DFT results

According to DFT-r2SCAN, Sn₄Cu₄YLa in P4mm has a shortest Cu–Sn bond length of 2.49 angstrom, a shortest Y–Cu bond length of 3.27 angstrom and a shortest La–Sn bond length of 3.38 angstrom.
According to r²SCAN + spin-orbit coupling, BaS₃O₉ in P2₁ has a spin splitting ΔE_VB of 0.00 meV and a CB spin splitting of 0.00 meV.
According to DFT-r2SCAN, La4Y5Sc2 in C2/m has a shear elastic modulus of 14.6 GPa, a tensile modulus of 38.4 GPa, a Poisson ratio (ν) of 0.31, a volumetric mass density of 4.90 g/cm^3, a hydrostatic bulk modulus of 33.6 GPa and a universal anisotropy of 3.8.
According to DFT-r2SCAN, NiReNaP₂ in I-4m2 has a shortest Ni–P bond length of 2.30 angstrom, a shortest Re–P bond length of 2.30 angstrom and a shortest Na–P bond length of 3.20 angstrom.